H_i in a-In-Hf-O (In:Hf = 5:1) by DD-PBE0 (remark: a learned potential made the glass; not checked against measurements) → standard deviation over sites of the transition level (+1/-1, counting only the hydride at -1) 0.18 eV
3C-SiC [F-43m], Fe on Si's site, 3C polytype, charge 0, spin 2, about C3v symmetry by r2SCAN on HSE06 geometries (remark: may be spin-contaminated) → net spin on all the C atoms 0.40 electrons, net spin on all the Fe atoms 3.35 electrons, net spin on all the Si atoms 0.25 electrons
(0001) surface of β-Si3N4 bearing 6.0 NH2 and 6.0 NH per square nanometer, band of the Si-N stretch of NH2 bonded to Si (mixed with the bend of NH bonded to two Si; motion of the slab's own bonds; 2 modes per cell) at the reacting site after the step N-HfCl3* + NH3 → N-HfCl2(NH2)* + HCl (earlier: HfCl4 binds at N-H and loses Cl as HCl), 1.5 nm² surface cell by GGA-PBEsol (remark: not checked against measurements; the product may have lower forms) → infrared intensity (per cell, field normal to the surface) 1.5 km/mol
hydroxylated hexagonal La2O3(0001) (10.0 OH nm⁻²), reaction O-H* + Zr(NEtMe)4 → O-Zr(NEtMe)3* + HNEtMe (first ligand exchange), 1.20 nm² supercell by r2SCAN+rVV10 (remark: crowded by its periodic images) → Bader charge of the reacting Zr atom at the transition state 2.50 e, Bader charge of the reacting N atom at the transition state -1.21 e
rutile GeO2 [P42/mnm], As on Ge's site next to interstitial H, charge +1, spin 1/2, about C1 symmetry, nucleus: As with 6 O at 1.80 to 2.21 Å, part of the defect and with the most spin by DD-PBE0 on HSE06 geometries (remark: this charge is never the stable one; the isotropic part lacks core polarization) → isotropic ⁷⁵As hyperfine coupling a 7600 MHz, axial ⁷⁵As hyperfine coupling b (A∥ = a + 2b) 36.3 MHz
CH3CH(CH2)CH3-covered Al-terminated NiAl(100), supercell area of 1.0 nm² by rev-vdW-DF2 → work function (1.0 per nm²) 3.95 eV, mean Bader charge per adsorbate (1.0 per nm²) -0.81 e, work function (2.0 per nm²) 3.89 eV, mean Bader charge per adsorbate (2.0 per nm²) -0.79 e, work function (3.0 per nm²) 3.82 eV, mean Bader charge per adsorbate (3.0 per nm²) -0.78 e
interfacial Mn replacing Sc in the CSL-matched Al3Sc/3C-SiC (111)/(111) interface with Si-terminated 3C-SiC, 1.16 nm² of interface per solute atom, surface cell ratio 4:13, relative rotation 13.9°, residual SiC strain 4.1% / 4.1% by RPBE (remark: the same calculation in r2SCAN missed its lab check; an idealized interface, with no sites tried inside the SiC; the conductor would break within itself first; includes a transfer of charge that parted faces wouldn't have) → Rice-Wang change in the work of separation per solute atom (negative if embrittling) (solute on the SiC fracture surface) 1.94 eV
V_As near the HfO2/InAs(001) interface (In-terminated InAs), interface 1, upper (001) surface of InAs, cation-terminated, adjoining HfO2: site 1.9 Å within InAs, bonded to 4 In by HSE06 hybrid DFT (remark: one site in one model) → net spin moment (charge state +3) 0.00 μB, shortest distance across the vacancy, In-In (charge state +3) 5.12 Å
amorphous Ga-Zn oxide (Ga:Zn = 1:2), nearest metal to an H on metal at interstitial H (charge -1) by HSE06 on r2SCAN geometries (remark: such values missed their lab check; a learned potential made the glass; some sites include a lasting rearrangement of the glass; most sites probably have a lower form) → size of the quadrupole coupling C_Q of ⁶⁷Zn (mean over 22 sites where that is Zn) 21.9 MHz, size of the quadrupole coupling C_Q of ⁶⁷Zn (lowest of 22 sites where that is Zn) 11.0 MHz, size of the quadrupole coupling C_Q of ⁶⁷Zn (highest of 22 sites where that is Zn) 38.7 MHz, scatter (1σ) of the size of the quadrupole coupling C_Q of ⁶⁷Zn (over 22 sites where that is Zn) 7.1 MHz, size of the quadrupole coupling C_Q of ⁶⁷Zn (mean over the 19 sites where it's bonded to 3 O and 1 H) 22.0 MHz, size of the quadrupole coupling C_Q of ⁶⁷Zn (mean over the 3 sites where it's bonded to 4 O and 1 H) 21.0 MHz
diamond cubic Si [Fd-3m], Sb on Si's site next to a vacancy of Si, in its lowest form at each charge by HSE06 hybrid DFT (remark: the spin is unsure; it may have changed its form) → change in formation energy at -2% biaxial strain in the (001) plane in the most favourable orientation (charge +1, Fermi level at the valence band top) -528 meV
second transition state in the aqueous acid hydrolysis of the Si-O bond of SiF3-OSiH3 (a cluster model of SiO2) by H3O⁺, no further explicit waters, etchant at 1 mol/L, associative path; at this point: Si-O breaks and H transfer by ωB97M-V/SMD//B3LYP-D4 → Si-O Wiberg bond order (bond to the leaving group) 0.10, intrinsic atomic orbital charge on the central Si 2.18 e, intrinsic atomic orbital charge on the leaving O -0.87 e
amorphous In-Zn mixed oxide with a molar In-to-Zn ratio of 2:1, O atom (bonded to 3 In and 1 Zn at 1.94 to 2.30 Å), quenched structure 3, no defects by r2SCAN meta-GGA (remark: such values missed their lab check; a learned potential made the glass; the sign means little, as η is near 1) → quadrupole coupling C_Q of ¹⁷O 2.29 MHz, field-gradient asymmetry η 0.99